Calculated properties

alpha-Na2MoO4 was studied in r2SCAN+U, where its net magnetization equals 0.0 Bohr magnetons per atom.
Na11Sb3S16 in P1 was studied in r²SCAN, where its net magnetization equals 0.0 Bohr magnetons per atom.
Within GGA-PBEsol, Zr2Pt7Au in Amm2 is found to have a net magnetization of 0.0 Bohr magnetons per atom.
Ca3Pt2 in R-3 was studied in r²SCAN, where its net magnetization equals 0.0 Bohr magnetons per atom.
Within r²SCAN, ordered NbAlGe0.5Si0.5 in Pmma is found to have a net magnetization of 0.0 Bohr magnetons per atom.
Within r2SCAN0, Sr16Hf15PoO48 in P-1 is found to have a net magnetization of 0.0 Bohr magnetons per atom.
LiBi7Ni3SeO24 in P2 was studied in r2SCAN+U (remark: the magnetic order is undecided), where its net magnetization equals 0.0 Bohr magnetons per atom.
B4As3P in Pmc21 was studied in r²SCAN, where its net magnetization equals 0.0 Bohr magnetons per atom.
Au3InSb2 in I4/mmm was studied in r²SCAN, where its net magnetization equals 0.0 Bohr magnetons per atom.
Within r2SCAN+rVV10, RhTe2 in C2/m is found to have a net magnetization of 0.0 Bohr magnetons per atom.
CsRbSiTe3 in P-1 was studied in r2SCAN+rVV10, where its net magnetization equals 0.0 Bohr magnetons per atom.
Within r²SCAN, YBe2 in Fd-3m is found to have a net magnetization of 0.0 Bohr magnetons per atom.
Within r²SCAN, Sc2Be17 in R-3m is found to have a net magnetization of 0.0 Bohr magnetons per atom.
Within r²SCAN, NaSrPaZrO6 in P-1 is found to have a net magnetization of 0.0 Bohr magnetons per atom.
Within r2SCAN+rVV10, TlV3O8 in P21/m is found to have a net magnetization of 0.0 Bohr magnetons per atom.
Within HSE, ZnMoPoO6 in P21212 is found to have a net magnetization of 0.0 Bohr magnetons per atom.
AgF2 in Fmm2 was studied in HSE06+D3, where its net magnetization equals 0.0 Bohr magnetons per atom.
SrAl2As2 in P21/c was studied in r²SCAN, where its net magnetization equals 0.0 Bohr magnetons per atom.
KBiO3 in P-31c was studied in r²SCAN, where its net magnetization equals 0.0 Bohr magnetons per atom.
Hf3PtB4 in P-6m2 was studied in r²SCAN, where its net magnetization equals 0.0 Bohr magnetons per atom.
Within r²SCAN, RbSc19Zr4O4 in P-6m2 (remark: the magnetic order is undecided) is found to have a net magnetization of 0.3 Bohr magnetons per atom.
Ni2Cd3Si in Fd-3m was studied in r²SCAN, where its net magnetization equals 0.0 Bohr magnetons per atom.
Within HSE, Gd2MgZrO6 in R3 (remark: the magnetic order is undecided) is found to have a net magnetization of 0.0 Bohr magnetons per atom.
Within r²SCAN, Bi2MgO6 in P42/mnm is found to have a net magnetization of 0.0 Bohr magnetons per atom.